Q: What does transition-state theory on optB88-vdW//r²SCAN+rVV10 give for the reaction Hf(NMe2)4 → Hf(NMe2)3* + NMe2* (Hf(NMe2)4 = tetrakis(dimethylamido)hafnium) at a full inhibitor layer of 3-hexyne (bound by hexyne → C6H9* + ½ H2; 3.4 per nm²), less one molecule per cell, on bare tungsten(110) (1.48 nm² surface unit cell, gas-phase pressure of 10 Pa) (remark: not checked against measurements; the product can fall back, so it assumes a further step that takes 1 s; with estimated vibrations)?
A: The log10 of the net rate per site in s⁻¹, ignoring competing reactions (150 °C) is -16.2, the log10 of the net rate per site in s⁻¹, ignoring competing reactions (250 °C) is -16.9 and the log10 of the net rate per site in s⁻¹, ignoring competing reactions (350 °C) is -17.3.